Simulation summary

AgMg₂(PO₄)₂ (#14) was studied in DFT-r2SCAN, where its crystallographic density D_x equals 3.74 g/cm^3, its energy relative to the most stable decomposition products equals 16 meV atom⁻¹ and its cohesive energy of the solid equals 5.12 eV atom⁻¹.